tetragonal ordered Mg3In0.75Al0.25 (P4/mmm) | r2SCAN | zz component of the Al electric-field-gradient tensor in its principal axis system: -0.04 ×10²¹ V/m² | EFG asymmetry parameter η at the Al site: 0.00 | absolute value of eQV_zz/h at the aluminum nucleus: 0.155 MHz | highest zero-field quadrupole resonance frequency of the Al nuclei: 0.047 MHz
SrRh4Sb2 (P42/mnm) | r2SCAN | zz component of the Sr electric-field-gradient tensor in its principal axis system: -3.46 ×10²¹ V/m² | EFG asymmetry parameter η at the Sr site: 0.35 | absolute value of eQV_zz/h at the strontium nucleus: 25.5 MHz | highest zero-field quadrupole resonance frequency of the Sr nuclei: 4.21 MHz | zz component of the Rh electric-field-gradient tensor in its principal axis system: -2.16 ×10²¹ V/m² | EFG asymmetry parameter η at the Rh site: 0.87